According to DFT-r2SCAN, the arsenic dopant replacing silicon at film site 9, next to 6 Ti and 3 Si atoms, in sample 1 of an amorphous Ti0.50Si0.50 contact to silicon has a dopant-induced volume change of 2.53 Å3, a residual energy E_res after removing the dopant of 0.00043 eV and an absolute residual ΔV after dopant removal of 0.0097 Å3.